Simulation summary

PET-MAD-S 1.6 (machine-learned potential) run on W3Rh5 [Amm2] finished: energy of formation = -0.2 eV/atom
PET-OMAD-S (machine-learned potential) run on WVSiGe [Pmm2] finished: energy of formation = -0.1 eV/atom
MACE-MPA-0 (machine-learned potential) run on ordered Nb0.75Ta0.25Mo [P4/mmm] finished: energy of formation = -0.1 eV/atom
r²SCAN+D4 run on Sr2OBrI [C2/m] finished: energy of formation = -2.7 eV/atom
DFT (PBEsol) run on ordered In0.8Ga0.2As [R3m] finished: energy of formation = -0.2 eV/atom
DFT (r2SCAN) run on Sr3GeO [Imma] finished: energy of formation = -1.6 eV/atom
DFT-LDA run on HgPbF6 [R-3] (remark: doubtful: it relaxed to a cell whose proportions differ from the given one's by over 8%) finished: energy of formation = -1.9 eV/atom
r²SCAN+rVV10 run on La3H2FCl6 [Cm] finished: energy of formation = -2.6 eV/atom
DFT (r2SCAN) run on Ni4Ga3Ge [P4/mmm] finished: energy of formation = -0.3 eV/atom
rVV10 run on Li2ReCl6 [R-3] finished: energy of formation = -1.4 eV/atom
SOGGA run on Ta3ZrC4 [Pmmm] finished: energy of formation = -0.7 eV/atom
r²SCAN+D3(BJ)-ATM+SOC run on Rh3Ag2Sb [P-3m1] finished: energy of formation = -0.1 eV/atom